Computed values

Within PBEsol on rescaled r²SCAN geometries, a free-standing 0.66 nm thick (112) film of NbP [I41md] (6 atomic layers, unlike faces with the top one Nb-terminated, with 3.4 O atoms/nm² adsorbed in an ordered layer on the top face, 300 K, current along [1-10]) (remark: not checked against measurements) is found to have a ballistic conductance per width of 2.01 G₀/nm, a ballistic conductance per cross-sectional area of 0.239 ×10¹⁵ S/m², a ratio to the bulk's ballistic conductance per area of 3.32 and a ratio to the bulk's conductivity (at the same constant relaxation time) of 1.17.
Within ωB97M-V/SMD//B3LYP-D4 with 12 explicit outer waters, [Co(C3H2O4)(OH)(H2O)3]⁰(aq) (octahedral, singlet, ligand bound by 2 carboxyl O; ligand, in any protonation state: malonate) is found to have a total intrinsic atomic orbital charge on the outer waters of 0.06 e.
The Ti-vacancy pair (Ti_{Ga}–v_{O}) in β-gallium(III) oxide [No. 12] (Ga site with 6 O neighbours at a mean 2.00 Å and O site with 4 Ga neighbours at a mean 2.01 Å, magnetic moment 0 μ_B at q = +3 and 1 μ_B at q = +2) was studied in r2SCAN meta-GGA (remark: one charge is never the lowest (negative U); the pair isn't bound at some charges; the host also self-traps holes; such energies were too low in their lab check), where its vertical emission energy if radiative (hole capture at charge +2) equals 1.35 eV.
Within RPBE ΔSCF on r²SCAN+rVV10 geometries, a surface Pd atom (bonded to 9 Pd, and to Mg of the adsorbate; level with the adsorbate-free surface's top heavy atom; one of 3 alike) beside reacted MgCp2 (split into C5H5Mg (on Pd) and C5H5 (on Pd)) on bare Pd(111) (coverage 0.95 per nm²) (remark: its lab check passed, but had no case like this; other products may be lower) is found to have a core-level Pd 3d5/2 binding energy (from the Fermi level, calibrated to one measured line) of 335.10 eV and a core-level Pd 3d5/2 binding-energy shift (relative to the substrate's own line) of 0.02 eV.